DFT results

## WMoSeSTe2 (P3m1), 1 + 1 superlattice
MACE-MPA-0+D3(BJ) (machine-learned potential) results
volume: 21.8 Å³/atom